First-principles data

Task: estimate the r2SCAN result for HfSn2SiO8 (space group Pmm2).
Answer: electron effective mass 0.32 m0

Q: What does r2SCAN+D4 give for C14H8S2 (space group P21/c) (at 2 GPa)?
A: The electron effective mass is 1.77 m0.

Q: What does HSE06 give for chalcopyrite AgInS2 (space group I-42d, tetragonal) (under uniaxial strain of -1.5% in the [110] direction, other dimensions fixed)?
A: The electron effective mass is 0.16 m0.

Task: estimate the r2SCAN+D3(BJ) result for C2H6Hg (space group P2_1/c, monoclinic) (remark: doubtful).
Answer: electron effective mass 1.21 m0

Task: estimate the rev-vdW-DF2 result for O3 Te1 (space group Ama2, orthorhombic).
Answer: electron effective mass 0.45 m0

Q: What does rev-vdW-DF2 give for Hf1 Pt1 S6 Sn1 (space group P-31m, trigonal)?
A: The electron effective mass is 0.88 m0.

Task: estimate the PBEsol result for BiTlF6 (space group R-3) (remark: doubtful: it relaxed to a cell whose proportions differ from the given one's by over 8%).
Answer: electron effective mass 0.69 m0

Q: What does PBEsol give for BaSr3O3 (space group Imm2) (remark: doubtful: the gap is so narrow that the bands may be inverted)?
A: The electron effective mass is 0.25 m0.